Task: estimate the r²SCAN on r²SCAN+rVV10 geometries result for a nonpolar o-phase (Pbcn) ZrO2 (001) film with 6 layers of metal ions and vacuum on both sides (indexed in a 5.0 × 5.6 × 5.2 Å basis, double-sided H2O adsorption, 1 per side per 28 Å² cell) (remark: not checked against measurements; the Pbcn crystal isn't quite a minimum; it may have no barrier to the lower form; only metastable).
Answer: energy relative to the bulk monoclinic (P21/c) phase and free H2O at 0 K 353.1 meV per cation

Task: estimate the r²SCAN+rVV10 result for a free-standing (101) film of 3 cation layers cut from tetragonal (P42/nmc) Hf0.5Zr0.5O2 (indexed on a 3.6 × 3.6 × 5.2 Å cell, Hf and Zr in alternate planes, with 4 H2O taken up on each face per 45 Å² cell) (remark: not checked against measurements; it may have no barrier to the lower form; only metastable).
Answer: energy relative to the bulk monoclinic (P21/c) phase and free H2O at 0 K -46.4 meV per cation and energy above the lowest structure found for this film 5 meV per cation

Task: estimate the LDA on r²SCAN+rVV10 geometries result for an isolated slab with 8 metal-atom layers built from bulk P21/c HfO2 in the (-111) orientation (with 4 adsorbed H2O per face in a 44 Å² surface unit cell) (remark: not checked against measurements).
Answer: energy relative to the bulk monoclinic (P21/c) phase and free H2O at 0 K -144.5 meV per cation